Computed values

| compound | space group | functional | wavelength of the dip in reflectivity [nm] | minimum reflectance of the dip [%] |
|---|---|---|---|---|
| NbP | P-6m2 | r2SCAN | 410 | 44 |